Simulation summary

Compound  Symmetry  Functional  Remark  Result
CaFe4(AsO4)2(SO4)4  P-1  r2SCAN+rVV10  -  highest magnetic moment on any atom 3.87 Bohr magnetons; saturation magnetization 0.00 T; energy change from FM to the most stable non-FM ordering -28 meV per magnetic atom
Sc4Zr2Ti3Al19  P4/mmm  BEEF-vdW  the magnetic order is undecided  highest magnetic moment on any atom 0.25 Bohr magnetons; saturation magnetization 0.02 T; abs(P(EF)) 4 %; energy change from FM to the most stable non-FM ordering 0.0 meV per magnetic atom
FeVSi2O6  Pbcn  r2SCAN+U  -  highest magnetic moment on any atom 3.33 Bohr magnetons; saturation magnetization 0.00 T; energy change from FM to the most stable non-FM ordering -56 meV per magnetic atom
Ac2AlVO6  I4/mmm  HSE06  -  highest magnetic moment on any atom 1.49 Bohr magnetons; saturation magnetization 0.00 T; energy change from FM to the most stable non-FM ordering -11 meV per magnetic atom